First-principles data

Crystal & Case & Theory & Remark & Net spin on all the Mg atoms [electrons] & Net spin on all the O atoms [electrons] & Net spin on all the S atoms [electrons] \\
\hline
rocksalt MgO & S-on-O substitution (SO), charge +3, spin 1/2, about C1 symmetry & r2SCAN on HSE06 geometries & this charge is never the stable one & 0.02 & 0.64 & 0.34 \\